HSE run on ilmenite-type ZnGeO3 (R-3) finished: calculated band gap = 4.31 eV
GGA-PBEsol run on SnGe7Si4 (P3m1), +3% biaxial strain in the (0001) plane finished: strain normal to the (0001) plane = -0.974 %
GGA-PBE run on Ti3Ni3SiGe2 (P-62m) finished: density of states at the Fermi level = 0.650 states/eV per atom
GGA-PBE run on YAl2N3 (Cm) finished: density = 3.937 g/cm³, mean distance to the nearest neighbour = 1.956 Å, lattice constant a = 12.10 Å, lattice constant b = 3.352 Å, lattice constant c = 7.951 Å, β of the conventional cell = 104.7 °
GGA-PBE run on TaP (P-6m2), at the lattice parameters of MoP finished: density of states at the Fermi level = 0.147 states/eV per atom
WC run on cementite (Fe3C) (Pnma) (remark: doubtful: it includes the strain energy of another functional's geometry) finished: energy of formation = 0.01 eV per atom [experiment: formation enthalpy = 5 kcal/mol (298 K)]
SevenNet-l3i5 (machine-learned potential) run on Sn2Al5 (I4/mmm) finished: energy of formation = 0.09 eV per atom
GGA-PBE run on W (Im-3m) finished: density = 18.91 g/cm³, mean distance to the nearest neighbour = 2.758 Å, lattice constant a = 3.184 Å, mean distance from the W site to its 8 nearest neighbours = 2.758 Å [experiment: density = 19.3 g/cm³ (bcc, wire), a = 3.16 Å (powder, Debye-Scherrer X-ray diffraction)]